At the DFT-PBE level, Zr2AlSi2 [#127] shows an atomic volume of 17.3 A^3/atom.
According to r2SCAN+U+rVV10, FeMoO4Br [P4/nmm] has a calculated smallest valence-to-conduction band separation at the same k-point of 2.23 eV.
According to r2SCAN with spin-orbit coupling in second variation, rutile manganese(II) fluoride [#136] has a μ_orb of the most magnetic atom (r2SCAN) of 0.000 μB.
At the r2SCAN+D4, harmonic level, natisite-type lithium titanium silicate shows a frequency of the lowest-lying optic mode at the Brillouin-zone centre (r²SCAN, imaginary taken as negative) of -23 cm^-1, a r2SCAN maximum zone-center phonon frequency without the nonanalytic correction of 1013 cm^-1, a r2SCAN frequency of the softest cell-doubling mode (imaginary shown as negative) of -92 cm^-1, a frequency of the most unstable phonon mode from r2SCAN (negative, or 0 if all modes are stable) of -92 cm^-1 and a maximum phonon wavenumber at the r2SCAN level of 1059 cm^-1.
At the r2SCAN+D4 level, silver selenide (Ag2Se) [#90] shows a net spin moment of 0.00 μB per atom.
At the DFT-r2SCAN level, LiNiSi [#194] shows a net spin moment of 0.00 μB per atom.
At the DFT-r2SCAN level, Li2AgB2 [#187] shows a D_calc of 4.05 g/cm³, a formation energy ΔE_cp relative to the most competing phases of 50 meV/atom, an E_coh of 3.85 eV atom⁻¹ and an electronic DOS g(E_F) of 0.17 per eV per atom.
According to DFT-PBE, ScWC2 [P63/mmc] has a formation energy of -0.38 eV atom⁻¹.